| Compound | Space group | System | Functional | Remark | Result |
|---|---|---|---|---|---|
| IrF3(01-12) surface | #167 | atoms: as cut | band alignment in G0W0 (on r2SCAN's bands) | - | quasiparticle ionisation energy (IE) from G_0W_0 9.24 eV; electron affinity χ at the G_0W_0 level 5.73 eV |
| Mg2ZnO3(110) surface | #36 | atoms: as cut | band alignment in G0W0 (on r2SCAN's bands) | - | quasiparticle ionisation energy (IE) from G_0W_0 7.38 eV; electron affinity χ at the G_0W_0 level 2.03 eV |
| PbZrO3(001) surface | #55 | - | G0W0@r2SCAN, with the vacuum from r2SCAN | - | quasiparticle ionisation energy (IE) from G_0W_0 6.05 eV; electron affinity χ at the G_0W_0 level 1.84 eV |
| Hg2Nb2O7(110) surface | #227 | - | band alignment in G0W0 (on r2SCAN's bands) | a learned potential puts a cut that couldn't be used 0.56 J/m² lower; the crystal distorts in a learned potential | quasiparticle ionisation energy (IE) from G_0W_0 6.11 eV; electron affinity χ at the G_0W_0 level 4.22 eV; G0W0 driving force for photocatalytic hydrogen evolution at pH 7 -0.19 eV; E(O2/H2O) − E_VBM (G0W0, pH 7) 0.86 eV; limiting driving force for water splitting at pH 7 on the most stable surface (G0W0) -0.19 eV |
| CdSb-type ZnAs(001) surface | - | - | band alignment in G0W0 (on r2SCAN's bands) | about 0.4 eV less on a face of like energy | quasiparticle ionisation energy (IE) from G_0W_0 5.16 eV; electron affinity χ at the G_0W_0 level 4.28 eV |
| Lu2Se2S(100) surface | #70 | - | band alignment in G0W0 (on r2SCAN's bands) | - | quasiparticle ionisation energy (IE) from G_0W_0 6.53 eV; one-shot GW electron affinity at the most stable facet 3.90 eV |
| PbTi2O6(311) surface | #60 | - | band alignment in G0W0 (on r2SCAN's bands) | about 0.6 eV less on a face of like energy | quasiparticle ionisation energy (IE) from G_0W_0 8.50 eV; one-shot GW electron affinity at the most stable facet 5.21 eV |
| CaBi3O6(011) surface | #15 | atoms: as cut | band alignment in G0W0 (on r2SCAN's bands) | - | quasiparticle ionisation energy (IE) from G_0W_0 6.66 eV; electron affinity χ at the G_0W_0 level 4.44 eV |
| chalcopyrite MgSiAs2(110) surface | #122 | - | band alignment in G0W0 (on r2SCAN's bands) | - | quasiparticle ionisation energy (IE) from G_0W_0 6.02 eV; one-shot GW electron affinity at the most stable facet 3.94 eV |
| Be2SnSiP4(110) surface | #82 | - | band alignment in G0W0 (on r2SCAN's bands) | - | quasiparticle ionisation energy (IE) from G_0W_0 6.23 eV; one-shot GW electron affinity at the most stable facet 4.36 eV |
| MgSb2Te4(0001) surface | #166 | - | band alignment in G0W0 (on r2SCAN's bands) | - | quasiparticle ionisation energy (IE) from G_0W_0 5.18 eV; electron affinity χ at the G_0W_0 level 4.32 eV; G0W0 driving force for photocatalytic hydrogen evolution at pH 7 -0.29 eV; E(O2/H2O) − E_VBM (G0W0, pH 7) -0.08 eV; limiting driving force for water splitting at pH 7 on the most stable surface (G0W0) -0.29 eV |
| Sr2MgTi3O9 | P4/mmm | (001) surface | band alignment in G0W0 (on r2SCAN's bands) | a learned potential puts a cut that couldn't be used 0.33 J/m² lower; the crystal distorts in a learned potential | quasiparticle ionisation energy (IE) from G_0W_0 7.70 eV; one-shot GW electron affinity at the most stable facet 3.95 eV |
| breyite (CaSiO3) | - | (001) surface | band alignment in G0W0 (on r2SCAN's bands) | - | quasiparticle ionisation energy (IE) from G_0W_0 8.42 eV; one-shot GW electron affinity at the most stable facet 0.38 eV |
| CsBiCdTe3 | Cmcm | (010) surface | band alignment in G0W0 (on r2SCAN's bands) | - | quasiparticle ionisation energy (IE) from G_0W_0 3.80 eV; one-shot GW electron affinity at the most stable facet 2.28 eV |
| ZrW2O8(0001) surface | #164 | - | band alignment in G0W0 (on r2SCAN's bands) | - | quasiparticle ionisation energy (IE) from G_0W_0 10.60 eV; one-shot GW electron affinity at the most stable facet 4.83 eV |
| CaNbO4(010) surface | #2 | - | band alignment in G0W0 (on r2SCAN's bands) | - | quasiparticle ionisation energy (IE) from G_0W_0 5.84 eV; electron affinity χ at the G_0W_0 level 0.52 eV |
| Dy3BiO3(100) surface | #12 | - | band alignment in G0W0 (on r2SCAN's bands) | about 0.6 eV more on a face of like energy; 4f levels left out | quasiparticle ionisation energy (IE) from G_0W_0 3.30 eV; electron affinity χ at the G_0W_0 level 2.24 eV; hole barrier height from Si (G0W0, most stable facet) -2.63 eV; lowest carrier injection barrier from silicon in single-shot GW -2.63 eV |
| La2Sn2O7(211) surface | #227 | - | band alignment in G0W0 (on r2SCAN's bands) | from the mean of two unlike faces; about 0.3 eV more on a face of like energy | quasiparticle ionisation energy (IE) from G_0W_0 7.00 eV; electron affinity χ at the G_0W_0 level 2.02 eV |
| SbO(PO4) | #15 | (110) surface | band alignment in G0W0 (on r2SCAN's bands) | - | quasiparticle ionisation energy (IE) from G_0W_0 12.95 eV; electron affinity χ at the G_0W_0 level 6.86 eV |
| SbBO3(111) surface | #15 | - | band alignment in G0W0 (on r2SCAN's bands) | - | quasiparticle ionisation energy (IE) from G_0W_0 7.38 eV; one-shot GW electron affinity at the most stable facet 1.63 eV |
| CaSnF6(01-12) surface | #148 | - | band alignment in G0W0 (on r2SCAN's bands) | - | quasiparticle ionisation energy (IE) from G_0W_0 13.36 eV; electron affinity χ at the G_0W_0 level 2.71 eV |
| CsSbCl4 | C2/m | (001) surface | band alignment in G0W0 (on r2SCAN's bands) | about 0.7 eV more on a face of like energy | quasiparticle ionisation energy (IE) from G_0W_0 6.94 eV; one-shot GW electron affinity at the most stable facet 1.54 eV |
| BiScO4(101) surface | #13 | - | band alignment in G0W0 (on r2SCAN's bands) | about 1.3 eV less on a face of like energy | quasiparticle ionisation energy (IE) from G_0W_0 8.02 eV; one-shot GW electron affinity at the most stable facet 5.30 eV |